Simulation summary

MgZn2O3 (P-3m1) / PBEsol (remark: without LO-TO splitting) / highest Γ-point phonon frequency 559 cm-1
Ti2TaVC4 (R-3m) / MACE-MPA-0 (machine-learned potential) (remark: without LO-TO splitting) / highest Γ-point phonon frequency 720 cm-1
Cs2Ta2TeSSe4 (P1), on the lattice of Cs2V2TeSSe4 / PET-MAD-S 1.6 (machine-learned potential) (remark: without LO-TO splitting) / highest Γ-point phonon frequency 395 cm-1
KNaZn3O4 (#8) / r2SCAN (remark: without LO-TO splitting) / highest Γ-point phonon frequency 647 cm-1
Ti2Rh2AsP (P-4m2) / HSE06 (remark: without LO-TO splitting) / highest Γ-point phonon frequency 337 cm-1
ordered RbGaSi0.5Ge0.5 (#187), +2% biaxial strain in the (0001) plane / HSE06 (remark: without LO-TO splitting) / highest Γ-point phonon frequency 330 cm-1
In7P2As2Sb3 (#160), +2.4% uniaxial strain along [0001], other dimensions held / r2SCAN (remark: without LO-TO splitting) / highest Γ-point phonon frequency 295 cm-1
ordered ZnSe0.8Te0.2 (#160) / r2SCAN (remark: without LO-TO splitting) / highest Γ-point phonon frequency 239 cm-1
CdCuOS (#129), -0.75% biaxial strain in the (100) plane / SevenNet-0 (machine-learned potential) (remark: without LO-TO splitting) / highest Γ-point phonon frequency 521 cm-1
Be2Zn2Se3S (Cm) / r2SCAN (remark: without LO-TO splitting) / highest Γ-point phonon frequency 526 cm-1
MgSc2Pd3 (P4/mmm), +1.2% uniaxial strain along [110] / HSE06 (remark: without LO-TO splitting) / highest Γ-point phonon frequency 278 cm-1
Pt2PdZn4 (#139) / PBEsol (remark: without LO-TO splitting) / highest Γ-point phonon frequency 245 cm-1
CsK2InCl6 (#146), +2% biaxial strain in the (0001) plane, other dimensions held / PBEsol (remark: without LO-TO splitting) / highest Γ-point phonon frequency 254 cm-1
WSnS2Se2 (#160) / rVV10 (remark: without LO-TO splitting) / highest Γ-point phonon frequency 366 cm-1
paramontroseite VO2, -1.2% biaxial strain in the (010) plane / r2SCAN (remark: without LO-TO splitting) / highest Γ-point phonon frequency 627 cm-1 [observed: unstrained VO2 (low-temperature phase, P21/c): highest zone-centre phonon 710 cm⁻¹ (infrared-active, E perpendicular to a_m, infrared spectroscopy)]
Nb2GaP (#166) / PBEsol (remark: without LO-TO splitting) / highest Γ-point phonon frequency 421 cm-1
Cu3BiTe4 (C2/m) / r2SCAN (remark: without LO-TO splitting) / highest Γ-point phonon frequency 209 cm-1
wurtzite MgSe (P63mc), -1% biaxial strain in the (0001) plane / r²SCAN+D3(BJ)-ATM (remark: without LO-TO splitting) / highest Γ-point phonon frequency 307 cm-1
BiSb3O8 (C2) / r2SCAN (remark: without LO-TO splitting) / highest Γ-point phonon frequency 788 cm-1
W2GaC (#194), at 1.5 GPa / HSE06 (remark: without LO-TO splitting) / highest Γ-point phonon frequency 660 cm-1
CoIrGe2 (Pmn21), +2% uniaxial strain along [010] / PBEsol (remark: without LO-TO splitting) / highest Γ-point phonon frequency 289 cm-1
ScInAlN3 (#156), -1.5% uniaxial strain along [1-100] / r2SCAN (remark: without LO-TO splitting) / highest Γ-point phonon frequency 691 cm-1
Zr3Se2 (I4/mmm) / LDA (remark: without LO-TO splitting) / highest Γ-point phonon frequency 248 cm-1
Rb3NaAuICl2 (#6) / r²SCAN+D3(BJ)-ATM (remark: without LO-TO splitting) / highest Γ-point phonon frequency 157 cm-1